Relaxed structures from a DFT study of S on C's site at the C core of the 90° Shockley partial in SiC (F-43m)

They can include metastable forms and reference structures, such as a clean host or a free molecule. Learned potentials proposed many of the starting structures, and made any amorphous part.

The defect in the dipole's cell (C287SSi288), relaxed in r2SCAN:
576
Lattice="15.0888 -15.1411 0.0158 16.9147 15.1411 -0.0209 0 0 12.3218" pbc="T T T"
C 15.716 -12.926 0.022
Si 17.466 -12.285 0.02
C 12.062 -10.402 0.02
C 17.397 -10.4 0.012
Si 13.844 -9.77 0.017
C 8.445 -7.885 0.023
C 13.824 -7.879 0.011
Si 15.608 -7.252 0.007
Si 10.241 -7.239 0.009
C 15.639 -5.363 0.004
Si 22.663 -4.813 0.006
Si 6.602 -4.697 0.017
Si 12.088 -4.714 0.003
C 22.679 -2.967 0
C 27.83 -2.898 0.019
C 6.527 -2.805 0.012
Si 2.881 -2.197 0.02
C 2.626 -0.309 0.043
C 14.289 -0.313 -0.001
C 29.357 -0.325 -0.004
Si 0.827 0.324 0.019
Si 6.058 0.36 0.022
C 27.28 2.194 0.003
Si 23.548 2.742 0.04
Si 12.825 2.9 -0.004
Si 29.062 2.854 0.008
C 18.155 4.731 -0.004
C 23.553 4.676 0.023
C 12.868 4.767 0
Si 19.953 5.348 0
Si 25.353 5.325 0.011
Si 14.63 5.379 -0.002
C 9.338 7.24 -0.011
C 19.968 7.25 0.002
C 14.636 7.258 0.002
Si 11.099 7.855 0.009
Si 16.402 7.888 0
Si 21.758 7.883 0.008
C 11.072 9.721 0.031
C 16.364 9.778 0.001
C 21.733 9.787 0.002
Si 12.818 10.352 0.002
Si 18.131 10.408 -0.001
C 18.034 12.298 -0.003
Si 14.466 12.916 0
Si 24.407 -2.31 0.088
Si 10.914 0.502 0.136
C 24.493 -0.54 0.249
Si 8.816 0.506 1.168
C 20.033 -10.37 1.532
C 16.49 -7.885 1.547
C 21.773 -7.888 1.533
Si 18.259 -7.253 1.542
Si 23.542 -7.298 1.542
C 23.527 -5.454 1.545
C 18.281 -5.375 1.54
C 12.963 -5.35 1.549
Si 20.053 -4.762 1.537
Si 9.367 -4.661 1.512
Si 14.769 -4.727 1.545
C 20.121 -2.882 1.532
C 14.872 -2.836 1.544
C 9.409 -2.733 1.451
Si 21.889 -2.286 1.533
Si 11.336 -2.15 1.526
Si 16.689 -2.204 1.533
C 22.069 -0.396 1.504
C 16.927 -0.319 1.519
Si 18.757 0.303 1.486
Si 30.207 0.328 1.544
C 3.267 2.227 1.542
C 13.647 2.221 1.536
C 18.961 2.194 1.519
C 8.451 2.319 1.467
Si 15.426 2.85 1.534
Si 20.8 2.791 1.519
Si 4.988 2.902 1.521
Si 10.202 2.948 1.522
C 15.496 4.738 1.537
C 20.849 4.702 1.535
C 10.221 4.796 1.534
Si 6.699 5.399 1.506
Si 11.99 5.384 1.538
Si 17.277 5.367 1.535
C 11.988 7.249 1.547
C 22.669 7.247 1.55
C 17.291 7.26 1.539
Si 13.748 7.873 1.543
Si 19.073 7.888 1.54
C 13.713 9.754 1.547
C 19.042 9.787 1.541
Si 15.465 10.398 1.541
Si 20.824 10.429 1.54
C 15.373 12.291 1.537
Si 17.119 12.933 1.535
C 16.907 14.825 1.533
C 13.064 -12.922 1.567
Si 14.83 -12.288 1.564
C 14.746 -10.401 1.557
Si 11.138 -9.796 1.563
Si 16.513 -9.769 1.552
C 11.132 -7.883 1.553
Si 7.545 -7.234 1.563
Si 12.932 -7.249 1.552
C 7.55 -5.299 1.552
Si 25.265 -4.831 1.599
C 3.829 -2.815 1.564
Si 26.955 -2.467 1.592
Si 5.614 -2.146 1.574
C 5.344 -0.258 1.619
C 11.754 -0.299 1.587
S 26.61 -0.335 1.613
Si 3.492 0.343 1.573
Si 13.497 0.329 1.554
C 24.394 2.086 1.628
Si 26.279 2.715 1.574
C 26.255 4.658 1.552
Si 22.657 5.32 1.562
C 25.217 -2.974 1.659
Si 23.847 0.202 1.744
C 9.093 -0.277 2.894
Si 8.602 -2.104 3.024
Si 21.304 0.262 3.02
Si 7.582 2.947 3.016
C 7.583 4.801 3.041
C 15.725 -12.925 3.105
Si 17.476 -12.285 3.102
C 12.072 -10.394 3.103
C 17.401 -10.401 3.092
Si 13.851 -9.765 3.097
Si 19.155 -9.76 3.082
C 8.444 -7.886 3.101
C 13.829 -7.876 3.091
C 19.132 -7.89 3.081
Si 20.895 -7.275 3.075
Si 10.236 -7.228 3.09
Si 15.612 -7.25 3.087
C 15.642 -5.363 3.084
C 20.898 -5.42 3.076
C 10.255 -5.301 3.075
Si 22.662 -4.846 3.079
Si 12.078 -4.701 3.088
Si 17.426 -4.734 3.079
Si 6.653 -4.639 3.098
C 22.666 -3.023 3.07
C 27.869 -2.91 3.125
C 12.16 -2.804 3.096
C 17.521 -2.849 3.076
C 6.648 -2.671 3.097
Si 2.875 -2.199 3.099
Si 14.018 -2.189 3.087
Si 19.309 -2.226 3.07
C 2.638 -0.307 3.098
C 14.289 -0.306 3.107
C 19.513 -0.339 3.06
C 29.444 -0.325 3.115
Si 0.845 0.325 3.091
Si 10.864 0.347 3.089
Si 16.096 0.324 3.078
C 11.016 2.238 3.057
C 16.283 2.212 3.071
C 21.657 2.151 3.085
C 27.309 2.207 3.118
C 5.827 2.35 3.073
Si 18.087 2.838 3.063
Si 12.79 2.856 3.071
Si 29.08 2.867 3.09
C 12.847 4.738 3.077
C 18.159 4.735 3.072
C 23.551 4.669 3.121
Si 25.354 5.325 3.093
Si 9.345 5.4 3.069
Si 14.62 5.363 3.077
Si 19.958 5.354 3.075
C 14.63 7.247 3.081
C 9.339 7.253 3.075
C 19.978 7.263 3.079
Si 11.105 7.854 3.091
Si 16.398 7.882 3.08
Si 21.773 7.902 3.085
C 11.087 9.713 3.108
C 16.361 9.773 3.081
C 21.764 9.827 3.08
Si 12.835 10.343 3.103
Si 18.128 10.406 3.08
C 18.032 12.297 3.077
Si 14.499 12.915 3.088
Si 24.344 -2.338 3.239
Si 6.02 0.5 3.221
Si 23.541 2.735 3.163
Si 27.717 0.371 3.25
C 23.854 -0.514 3.685
Si 8.111 0.51 4.253
C 22.304 -0.503 4.385
Si 14.834 -12.288 4.649
C 14.747 -10.4 4.639
C 20.034 -10.364 4.632
Si 11.157 -9.768 4.643
Si 16.515 -9.768 4.633
C 11.142 -7.866 4.63
C 16.492 -7.884 4.628
C 21.78 -7.88 4.616
Si 18.262 -7.252 4.621
Si 23.549 -7.282 4.63
Si 7.544 -7.233 4.64
Si 12.937 -7.242 4.63
C 18.284 -5.375 4.619
C 23.546 -5.427 4.631
C 7.549 -5.301 4.637
C 12.969 -5.349 4.624
Si 20.058 -4.766 4.614
Si 9.364 -4.662 4.627
Si 14.772 -4.727 4.623
C 20.13 -2.894 4.609
C 3.812 -2.833 4.633
C 14.876 -2.839 4.621
C 9.401 -2.734 4.622
Si 21.903 -2.328 4.592
Si 16.687 -2.203 4.615
Si 5.58 -2.146 4.635
C 26.795 -0.374 4.613
C 16.919 -0.318 4.616
Si 13.432 0.342 4.643
Si 18.717 0.315 4.595
C 3.262 2.228 4.633
C 13.635 2.224 4.616
C 18.944 2.206 4.608
C 8.442 2.32 4.551
Si 15.422 2.847 4.611
Si 20.774 2.819 4.606
Si 4.986 2.91 4.625
Si 10.197 2.902 4.596
C 15.493 4.737 4.616
C 20.84 4.721 4.619
C 26.287 4.723 4.634
C 10.218 4.768 4.604
Si 22.649 5.335 4.64
Si 6.703 5.401 4.592
Si 11.985 5.373 4.619
Si 17.276 5.364 4.614
C 11.987 7.241 4.628
C 17.29 7.256 4.619
C 22.666 7.256 4.629
Si 13.75 7.864 4.626
Si 19.071 7.884 4.62
C 13.722 9.74 4.634
C 19.039 9.779 4.619
Si 15.471 10.393 4.627
Si 20.818 10.42 4.619
C 15.386 12.283 4.627
Si 17.131 12.929 4.625
C 16.954 14.825 4.63
C 13.07 -12.927 4.655
Si 25.3 -4.818 4.668
C 25.285 -2.962 4.712
Si 26.972 -2.271 4.65
Si 11.292 -2.152 4.651
C 5.171 -0.284 4.689
C 11.572 -0.268 4.693
Si 3.431 0.335 4.66
Si 30.258 0.322 4.652
C 24.577 2.142 4.722
Si 26.355 2.826 4.663
Si 25.008 0.26 4.911
C 7.83 -0.285 5.963
Si 21.495 0.259 6.01
Si 19.327 -2.22 6.138
Si 8.321 -2.138 6.097
C 19.613 -0.337 6.085
Si 16.081 0.324 6.147
C 21.689 2.159 6.118
C 5.879 2.255 6.15
Si 18.078 2.843 6.146
Si 7.593 2.934 6.103
C 7.582 4.789 6.126
Si 9.347 5.387 6.143
C 9.342 7.241 6.15
C 15.727 -12.924 6.192
Si 17.473 -12.281 6.185
C 12.061 -10.408 6.183
C 17.403 -10.395 6.175
Si 13.844 -9.772 6.18
Si 19.155 -9.741 6.165
C 8.443 -7.877 6.183
C 13.825 -7.879 6.172
C 19.139 -7.869 6.162
Si 15.61 -7.251 6.168
Si 20.908 -7.254 6.157
Si 10.241 -7.236 6.171
C 15.641 -5.362 6.165
C 20.926 -5.382 6.158
C 10.27 -5.325 6.155
Si 22.699 -4.787 6.17
Si 6.602 -4.695 6.177
Si 12.088 -4.712 6.164
Si 17.429 -4.733 6.159
C 22.752 -2.905 6.163
C 27.854 -2.915 6.181
C 6.527 -2.804 6.173
C 12.19 -2.822 6.161
C 17.529 -2.845 6.153
Si 2.886 -2.198 6.187
Si 14.026 -2.195 6.16
C 2.643 -0.309 6.215
C 14.284 -0.312 6.161
C 29.388 -0.334 6.167
Si 0.852 0.325 6.201
Si 27.585 0.269 6.151
Si 6.058 0.36 6.184
C 16.274 2.213 6.153
C 27.283 2.164 6.191
C 11.073 2.347 6.151
Si 23.547 2.757 6.205
Si 29.059 2.839 6.178
Si 12.825 2.901 6.156
C 18.153 4.735 6.156
C 23.551 4.684 6.181
C 12.868 4.767 6.16
Si 25.351 5.338 6.171
Si 14.631 5.378 6.16
Si 19.951 5.353 6.159
C 14.637 7.256 6.166
C 19.967 7.253 6.163
Si 11.104 7.854 6.171
Si 16.403 7.886 6.163
Si 21.757 7.886 6.167
C 11.083 9.717 6.193
C 16.367 9.774 6.166
C 21.732 9.788 6.162
Si 12.829 10.355 6.171
Si 18.133 10.406 6.164
C 18.041 12.295 6.165
Si 14.482 12.909 6.167
Si 24.52 -2.321 6.304
Si 10.913 0.502 6.298
C 25.053 -0.499 6.731
Si 8.816 0.506 7.329
C 26.578 -0.494 7.507
C 9.409 -2.732 7.612
C 22.141 -0.383 7.596
Si 18.75 0.31 7.645
C 8.452 2.319 7.628
C 13.065 -12.932 7.73
Si 14.826 -12.291 7.728
C 14.744 -10.403 7.719
C 20.036 -10.368 7.693
Si 11.132 -9.799 7.722
Si 16.512 -9.769 7.714
C 11.13 -7.883 7.713
C 16.492 -7.884 7.708
C 21.777 -7.885 7.693
Si 12.93 -7.25 7.713
Si 23.546 -7.297 7.702
Si 7.544 -7.228 7.724
Si 18.262 -7.25 7.703
C 23.54 -5.451 7.705
C 12.963 -5.351 7.709
C 18.288 -5.37 7.698
C 7.55 -5.296 7.713
Si 20.062 -4.754 7.696
Si 9.366 -4.659 7.673
Si 14.768 -4.728 7.705
C 20.138 -2.872 7.684
C 3.831 -2.816 7.729
C 14.871 -2.836 7.704
Si 21.912 -2.273 7.687
Si 26.957 -2.33 7.724
Si 16.688 -2.203 7.692
Si 5.616 -2.146 7.738
Si 11.335 -2.15 7.688
C 11.753 -0.299 7.749
C 16.924 -0.317 7.678
Si 3.5 0.343 7.742
Si 13.495 0.33 7.716
Si 30.193 0.315 7.709
C 3.271 2.228 7.707
C 13.646 2.222 7.698
C 18.957 2.2 7.678
Si 26.265 2.732 7.719
Si 20.794 2.801 7.679
Si 4.991 2.904 7.684
Si 10.203 2.947 7.683
Si 15.425 2.851 7.696
C 15.496 4.739 7.7
C 20.847 4.709 7.696
C 26.245 4.671 7.706
C 10.222 4.795 7.694
Si 22.654 5.329 7.721
Si 6.701 5.401 7.667
Si 11.99 5.383 7.7
Si 17.276 5.367 7.699
C 11.989 7.246 7.71
C 17.292 7.259 7.703
C 22.668 7.253 7.709
Si 13.747 7.875 7.707
Si 19.074 7.888 7.704
C 13.714 9.753 7.714
C 19.044 9.785 7.705
Si 15.464 10.395 7.707
Si 20.825 10.428 7.703
C 15.375 12.282 7.706
Si 17.116 12.93 7.703
C 16.905 14.822 7.704
Si 25.287 -4.842 7.77
C 25.259 -3.002 7.845
C 5.35 -0.258 7.784
C 24.38 2.11 7.791
Si 23.891 0.231 7.964
C 9.092 -0.277 9.055
Si 21.328 0.257 9.142
Si 27.392 0.269 9.14
Si 19.153 -9.761 9.244
C 19.13 -7.891 9.242
Si 15.607 -7.255 9.247
Si 20.894 -7.277 9.236
Si 10.236 -7.228 9.25
C 15.64 -5.366 9.243
C 20.896 -5.422 9.235
C 10.255 -5.301 9.235
Si 22.662 -4.852 9.236
Si 12.078 -4.702 9.249
Si 17.425 -4.736 9.238
C 22.663 -3.031 9.219
C 17.523 -2.849 9.231
Si 14.019 -2.189 9.248
Si 19.313 -2.226 9.222
Si 8.602 -2.104 9.186
C 19.531 -0.338 9.199
C 29.282 -0.332 9.2
Si 16.098 0.324 9.24
C 11.016 2.238 9.219
C 16.284 2.212 9.233
C 21.655 2.151 9.237
C 27.246 2.168 9.233
C 5.829 2.35 9.235
Si 18.088 2.838 9.226
Si 29.036 2.824 9.234
Si 7.583 2.946 9.177
Si 12.79 2.856 9.233
C 12.847 4.738 9.239
C 18.16 4.734 9.235
C 7.583 4.799 9.201
Si 25.349 5.332 9.25
Si 9.345 5.398 9.23
Si 14.619 5.364 9.24
Si 19.959 5.353 9.239
C 9.338 7.25 9.235
C 14.629 7.248 9.245
C 19.979 7.261 9.242
Si 16.397 7.882 9.244
Si 21.773 7.902 9.248
C 16.36 9.772 9.246
C 21.765 9.826 9.242
Si 18.127 10.404 9.243
C 18.029 12.295 9.241
Si 14.459 12.919 9.235
C 15.724 -12.926 9.266
Si 17.474 -12.285 9.264
C 12.053 -10.419 9.259
C 17.399 -10.403 9.253
Si 13.837 -9.779 9.256
C 8.442 -7.881 9.261
C 13.823 -7.886 9.251
Si 6.654 -4.639 9.261
C 27.837 -2.894 9.279
C 12.16 -2.804 9.257
C 6.649 -2.671 9.26
Si 2.873 -2.2 9.262
C 2.634 -0.308 9.263
C 14.29 -0.306 9.268
Si 0.837 0.324 9.252
Si 10.864 0.348 9.251
Si 23.528 2.759 9.322
C 23.545 4.684 9.279
Si 11.105 7.848 9.254
C 11.086 9.699 9.278
Si 12.818 10.364 9.257
Si 24.339 -2.346 9.377
Si 6.023 0.5 9.385
C 23.828 -0.512 9.741
Si 8.112 0.51 10.416
C 22.286 -0.524 10.505
Si 21.888 -2.347 10.745
C 26.701 -0.364 10.723
Si 30.169 0.314 10.75
C 8.443 2.32 10.712
C 13.045 -12.934 10.8
Si 14.818 -12.297 10.801
C 14.738 -10.408 10.798
C 20.032 -10.367 10.793
Si 11.15 -9.776 10.797
Si 16.507 -9.774 10.793
C 11.14 -7.871 10.789
C 16.486 -7.889 10.788
C 21.775 -7.887 10.776
Si 18.256 -7.258 10.781
Si 23.543 -7.288 10.789
Si 7.544 -7.235 10.803
Si 12.935 -7.246 10.789
C 12.968 -5.351 10.784
C 18.277 -5.381 10.778
C 23.532 -5.438 10.792
C 7.55 -5.303 10.8
Si 20.049 -4.774 10.774
Si 25.283 -4.821 10.824
Si 9.364 -4.663 10.788
Si 14.771 -4.729 10.783
C 20.115 -2.901 10.762
C 3.811 -2.834 10.794
C 14.878 -2.841 10.78
C 9.402 -2.735 10.783
Si 26.919 -2.258 10.802
Si 11.293 -2.153 10.812
Si 16.691 -2.205 10.774
Si 5.579 -2.147 10.797
C 16.93 -0.32 10.772
Si 3.429 0.334 10.819
Si 13.434 0.341 10.805
Si 18.736 0.309 10.751
C 3.26 2.227 10.792
C 13.636 2.223 10.777
C 18.948 2.201 10.768
Si 15.423 2.847 10.773
Si 20.779 2.807 10.77
Si 26.323 2.816 10.789
Si 4.985 2.908 10.786
Si 10.197 2.902 10.757
C 15.494 4.736 10.778
C 20.842 4.713 10.782
C 26.28 4.717 10.786
C 10.217 4.768 10.766
Si 22.649 5.335 10.806
Si 6.7 5.397 10.752
Si 11.984 5.372 10.782
Si 17.276 5.363 10.777
C 11.986 7.239 10.792
C 17.29 7.255 10.781
C 22.666 7.256 10.792
Si 13.745 7.869 10.786
Si 19.072 7.883 10.782
C 13.713 9.749 10.79
C 19.039 9.778 10.781
Si 15.461 10.399 10.784
Si 20.818 10.418 10.781
C 15.365 12.292 10.782
Si 17.112 12.931 10.778
C 16.897 14.825 10.765
C 25.244 -2.973 10.864
C 5.17 -0.285 10.85
C 11.572 -0.268 10.854
C 24.549 2.15 10.861
Si 24.868 0.246 11.031
C 7.83 -0.286 12.125
Si 27.607 0.356 12.142
C 19.619 -0.346 12.246
Si 21.526 0.233 12.184
Si 19.149 -9.748 12.325
C 19.129 -7.88 12.322
Si 20.895 -7.268 12.317
C 20.9 -5.408 12.318
C 10.271 -5.328 12.316
Si 17.426 -4.735 12.32
C 12.191 -2.823 12.321
C 17.526 -2.848 12.314
Si 14.029 -2.196 12.321
Si 19.325 -2.225 12.3
Si 8.321 -2.139 12.258
Si 16.089 0.322 12.306
C 21.696 2.143 12.283
C 16.277 2.211 12.313
C 5.879 2.254 12.31
C 11.073 2.347 12.312
Si 18.082 2.838 12.308
Si 7.592 2.933 12.264
C 7.581 4.788 12.287
Si 9.346 5.386 12.304
